We ran r2SCAN on B_Si substitutional defect at the Si(110)-SiO2 interface, abrupt-interface model (incorporated dose: 1.59x10^14 at/cm2) (remark: a nearly equal site gives another shift; includes band bending; an idealized interface; this method failed its lab check) and found that its dopant-induced potential step at the SiO2/Si interface (positive when SiO2 bands rise relative to Si) is 0.35 eV.